HSE06 on r²SCAN geometries gives an O atom (bonded to 1 In, 1 Ga and 2 Zn; 3.55 Å from the defect) at an O vacancy holding two H (charge 0; as two H on metals; the missing O was bonded to 2 In, 1 Ga and 1 Zn; nearest metals Zn at 1.7 Å, Ga at 2.0 Å, In at 2.8 Å, In at 2.8 Å and In at 3.2 Å) in amorphous InGaZnO_x (In/Ga/Zn molar ratio 3/2/1) (remark: such values missed their lab check; a learned potential made the glass; includes a lasting rearrangement of the glass) a quadrupole coupling C_Q of ¹⁷O of -2.39 MHz.
LAK on r²SCAN geometries predicts that an O atom (bonded to 2 Ga and 2 Zn at 1.92 to 2.09 Å) in amorphous Ga-Zn-O with Ga:Zn = 2:1 (defect-free, melt-quenched sample 5) (remark: such values missed their lab check; a learned potential made the glass) has a quadrupole coupling C_Q of ¹⁷O of -2.46 MHz.
DFT-r2SCAN predicts that an O atom (neighbours Zn at 1.92 Å (which has 4 O), Zn at 1.96 Å (4 O), Zn at 2.01 Å (4 O), Ga at 2.10 Å (3 O); 3.09 Å from the defect) at an O vacancy holding one H (charge -1; as H on metal; the missing O was bonded to 2 In and 1 Ga; nearest metals Ga at 1.6 Å, In at 1.7 Å, In at 2.4 Å, Zn at 3.3 Å and Zn at 3.7 Å) in amorphous InGaZnO_x (In/Ga/Zn molar ratio 5/1/6) (remark: such values missed their lab check; a learned potential made the glass; it may ionize in a larger cell; metals trap two of the electrons, and in HSE06 such forms are almost never as stable as charge +1) has a quadrupole coupling C_Q of ¹⁷O of 1.80 MHz and a field-gradient asymmetry η of 0.62.
HSE06 on r²SCAN geometries gives an O atom (bonded to 3 Ga; 2.77 Å from the defect) at interstitial H (charge -1; as a hydroxyl; nearest metals Ga at 2.5 Å, Ga at 2.5 Å, Ga at 2.5 Å, Zn at 2.6 Å and Ga at 3.2 Å) in amorphous Ga-Zn-O with Ga:Zn = 5:1 (remark: such values missed their lab check; a learned potential made the glass; metals trap two of the electrons) a quadrupole coupling C_Q of ¹⁷O of 2.85 MHz.
r²SCAN with semicore states predicts that an O atom (bonded to 1 In and 4 Zn at 1.96 to 2.46 Å) in amorphous In-Zn-O with In:Zn = 1:2 (defect-free, melt-quenched sample 3) (remark: such values missed their lab check; a learned potential made the glass) has a quadrupole coupling C_Q of ¹⁷O of 1.30 MHz.
LAK on r²SCAN geometries gives an O atom (bonded to 1 In and 2 Ga; 2.85 Å from the defect) at an O vacancy holding one H (charge -1; as H on metal; the missing O was bonded to 2 In and 1 Ga; nearest metals Ga at 1.9 Å, In at 2.3 Å, In at 2.5 Å, In at 3.6 Å and Ga at 3.7 Å) in amorphous In-Ga-O with In:Ga = 1:1 (remark: such values missed their lab check; a learned potential made the glass; it may ionize in a larger cell; metals trap two of the electrons, and in HSE06 such forms are almost never as stable as charge +1) a quadrupole coupling C_Q of ¹⁷O of 3.80 MHz.
r²SCAN with semicore states predicts that an O atom (bonded to 1 In and 2 Ga at 1.85 to 2.20 Å) in amorphous In-Ga oxide (In:Ga = 1:5) (defect-free, quenched sample 7) (remark: such values missed their lab check; a learned potential made the glass) has a quadrupole coupling C_Q of ¹⁷O of 4.57 MHz.
LAK on r²SCAN geometries gives an O atom (bonded to 3 In and 1 Zn; 3.20 Å from the defect) at an O vacancy (charge 0; the missing O was bonded to 2 In and 2 Zn; nearest metals Zn at 1.5 Å, In at 1.9 Å, In at 2.0 Å, Zn at 2.9 Å and Zn at 3.5 Å) in amorphous In-Ga-Zn oxide (In:Ga:Zn = 5:1:3) (remark: such values missed their lab check; a learned potential made the glass; the structure isn't a minimum in HSE06) a quadrupole coupling C_Q of ¹⁷O of -1.97 MHz.
DFT-r2SCAN predicts that an O atom (bonded to 3 In and 1 Ga; to 2 In and 1 Ga without the defect; 3.54 Å from the defect) at interstitial H (charge +1; as a hydroxyl; nearest metals Ga at 2.5 Å, In at 2.5 Å, Ga at 2.7 Å, In at 2.7 Å and Ga at 3.0 Å) in amorphous In-Ga-O with In:Ga = 3:1 (remark: such values missed their lab check; a learned potential made the glass; includes a lasting rearrangement of the glass; the sign means little, as η is near 1) has a quadrupole coupling C_Q of ¹⁷O of -2.97 MHz and a field-gradient asymmetry η of 0.91.
HSE06 on r²SCAN geometries gives an O atom (bonded to 2 In and 1 Zn; 2.96 Å from the defect) at an O vacancy holding one H (charge +1; as H on metal; the missing O was bonded to 4 In; nearest metals In at 1.9 Å, In at 2.4 Å, In at 2.4 Å, In at 2.8 Å and Zn at 3.5 Å) in amorphous In-Zn-O with In:Zn = 2:1 (remark: such values missed their lab check; a learned potential made the glass) a quadrupole coupling C_Q of ¹⁷O of 4.99 MHz.
HSE06 on r²SCAN geometries gives an O atom (bonded to 3 In and 1 Zn; to 3 In without the defect; 3.91 Å from the defect) at an O vacancy holding one H (charge +1; as H on metal; the missing O was bonded to 2 In and 2 Zn; nearest metals Zn at 1.5 Å, In at 2.2 Å, In at 2.3 Å, Zn at 2.3 Å and Zn at 3.4 Å) in amorphous In-Ga-Zn oxide (In:Ga:Zn = 3:1:1) (remark: such values missed their lab check; a learned potential made the glass; the sign means little, as η is near 1) a quadrupole coupling C_Q of ¹⁷O of -2.12 MHz.
LAK on r²SCAN geometries gives an O atom (bonded to 4 In; 3.08 Å from the defect) at interstitial H (charge -1; as a hydroxyl; nearest metals In at 2.4 Å, In at 2.5 Å, In at 2.7 Å, In at 2.9 Å and Ga at 3.2 Å) in amorphous InGaZnO_x (In/Ga/Zn molar ratio 10/1/1) (remark: such values missed their lab check; a learned potential made the glass; it may ionize in a larger cell; metals trap two of the electrons, and in HSE06 such forms are almost never as stable as charge +1; includes a lasting rearrangement of the glass; the sign means little, as η is near 1) a quadrupole coupling C_Q of ¹⁷O of -3.20 MHz.
HSE06 on r²SCAN geometries predicts that an O atom (bonded to 1 In, 1 Ga and 2 Zn; 3.04 Å from the defect) at an O vacancy (charge +2; the missing O was bonded to 2 In and 2 Zn; nearest metals Zn at 2.1 Å, In at 2.2 Å, In at 2.3 Å, Zn at 2.5 Å and Ga at 2.7 Å) in melt-quenched amorphous InGaZnO4 (quench rate 3 K/ps) (remark: such values missed their lab check; a learned potential made the glass; includes a lasting rearrangement of the glass) has a quadrupole coupling C_Q of ¹⁷O of -3.36 MHz.
LAK on r²SCAN geometries gives an O atom (bonded to 2 Ga and 1 Zn; 2.86 Å from the defect) at an O vacancy holding one H (charge -1; as H on metal; the missing O was bonded to 1 Ga and 2 Zn; nearest metals Zn at 1.3 Å, Zn at 2.0 Å, Ga at 2.7 Å, Ga at 3.2 Å and Ga at 3.4 Å) in amorphous Ga-Zn oxide (Ga:Zn = 1:2) (remark: such values missed their lab check; a learned potential made the glass; metals trap two of the electrons, and in HSE06 such forms are almost never as stable as charge +1) a quadrupole coupling C_Q of ¹⁷O of 5.40 MHz.
HSE06 on r²SCAN geometries predicts that an O atom (bonded to 1 In and 3 Zn; 2.94 Å from the defect) at interstitial H (charge -1; as H on metal; nearest metals In at 1.8 Å, Zn at 1.9 Å, Zn at 2.5 Å, Zn at 3.0 Å and Zn at 3.0 Å) in amorphous In-Ga-Zn oxide (In:Ga:Zn = 1:3:6) (remark: such values missed their lab check; a learned potential made the glass; usually not the lowest form at this charge) has a quadrupole coupling C_Q of ¹⁷O of 1.97 MHz.
DFT-r2SCAN predicts that an O atom (bonded to 2 In and 2 Zn; 2.19 Å from the defect) at an O vacancy (charge +2; the missing O was bonded to 1 In and 2 Zn; nearest metals Zn at 2.2 Å, In at 2.2 Å, Zn at 2.2 Å, Zn at 2.5 Å and Zn at 2.8 Å) in amorphous In-Zn-O with In:Zn = 1:3 (remark: such values missed their lab check; a learned potential made the glass) has a quadrupole coupling C_Q of ¹⁷O of 2.18 MHz and a field-gradient asymmetry η of 0.70.
LAK on r²SCAN geometries predicts that an O atom (bonded to 4 In; 3.49 Å from the defect) at interstitial H (charge -1; as a hydroxyl; nearest metals Zn at 2.5 Å, In at 2.5 Å, In at 2.7 Å, In at 2.8 Å and In at 3.0 Å) in amorphous InGaZnO_x (In/Ga/Zn molar ratio 4/1/1) (remark: such values missed their lab check; a learned potential made the glass; metals trap two of the electrons, and in HSE06 such forms are almost never as stable as charge +1; includes a lasting rearrangement of the glass) has a quadrupole coupling C_Q of ¹⁷O of 2.76 MHz.
DFT-r2SCAN gives an O atom (bonded to 2 In and 1 Ga; 2.35 Å from the defect) at an O vacancy (charge 0; the missing O was bonded to 2 In, 1 Ga and 1 Zn; nearest metals Zn at 1.6 Å, Ga at 1.7 Å, In at 2.4 Å, In at 2.6 Å and In at 3.5 Å) in amorphous In-Ga-Zn oxide (In:Ga:Zn = 2:3:1) (remark: such values missed their lab check; a learned potential made the glass) a quadrupole coupling C_Q of ¹⁷O of 5.17 MHz and a field-gradient asymmetry η of 0.39.
DFT-r2SCAN gives an O atom (bonded to 4 In; 2.85 Å from the defect) at an O vacancy (charge +2; the missing O was bonded to 3 In; nearest metals In at 1.9 Å, In at 2.1 Å, In at 3.0 Å, In at 3.6 Å and In at 3.7 Å) in amorphous In-Zn-O with In:Zn = 5:1 (remark: such values missed their lab check; a learned potential made the glass; includes a lasting rearrangement of the glass) a quadrupole coupling C_Q of ¹⁷O of 3.08 MHz and a field-gradient asymmetry η of 0.29.
HSE06 on r²SCAN geometries gives an O atom (bonded to 2 In and 2 Zn; 2.32 Å from the defect) at interstitial H (charge -1; as a hydroxyl; nearest metals Zn at 2.3 Å, Zn at 2.3 Å, Zn at 2.6 Å, In at 2.6 Å and In at 2.6 Å) in amorphous In-Zn-O with In:Zn = 1:5 (remark: such values missed their lab check; a learned potential made the glass; metals trap two of the electrons, and in HSE06 such forms are almost never as stable as charge +1) a quadrupole coupling C_Q of ¹⁷O of 2.34 MHz.
LAK on r²SCAN geometries gives an O atom (of a hydroxyl; neighbours In at 2.06 Å (which has 6 O), In at 2.12 Å (6 O); H at 0.999 Å; 1.0 Å from the defect) at interstitial H (charge -1; as a hydroxyl; nearest metals Zn at 2.6 Å, In at 2.6 Å, In at 2.9 Å, In at 2.9 Å and In at 3.0 Å) in amorphous In-Ga-Zn oxide (In:Ga:Zn = 2:1:2) (remark: such values missed their lab check; a learned potential made the glass; it may ionize in a larger cell; metals trap two of the electrons, and in HSE06 such forms are almost never as stable as charge +1; the sign means little, as η is near 1) a quadrupole coupling C_Q of ¹⁷O of 5.09 MHz and a field-gradient asymmetry η of 0.98.
DFT-r2SCAN gives an O atom (bonded to 3 In; 2.69 Å from the defect) at an O vacancy (charge 0; the missing O was bonded to 3 In and 1 Ga; nearest metals Ga at 1.6 Å, In at 1.8 Å, In at 2.6 Å, In at 2.7 Å and Ga at 3.2 Å) in amorphous InGaZnO_x (In/Ga/Zn molar ratio 1/4/1) (remark: such values missed their lab check; a learned potential made the glass) a quadrupole coupling C_Q of ¹⁷O of 4.62 MHz and a field-gradient asymmetry η of 0.45.
DFT-r2SCAN predicts that an O atom (bonded to 1 In, 1 Ga and 2 Zn; 2.83 Å from the defect) at an O vacancy holding two H (charge 0; as two H on metals; the missing O was bonded to 1 In, 1 Ga and 1 Zn; nearest metals Zn at 1.8 Å, Ga at 2.1 Å, In at 2.6 Å, Ga at 3.1 Å and Ga at 3.2 Å) in amorphous InGaZnO_x (In/Ga/Zn molar ratio 1/2/1) (remark: such values missed their lab check; a learned potential made the glass) has a quadrupole coupling C_Q of ¹⁷O of 2.86 MHz and a field-gradient asymmetry η of 0.48.
HSE06 on r²SCAN geometries gives an O atom (bonded to 1 Ga and 3 Zn; 2.79 Å from the defect) at an O vacancy (charge +2; the missing O was bonded to 2 Ga and 1 Zn; nearest metals Zn at 2.3 Å, Ga at 2.9 Å, Ga at 2.9 Å, Zn at 3.0 Å and Zn at 3.2 Å) in amorphous Ga-Zn oxide (Ga:Zn = 1:5) (remark: such values missed their lab check; a learned potential made the glass; includes a lasting rearrangement of the glass) a quadrupole coupling C_Q of ¹⁷O of 2.57 MHz.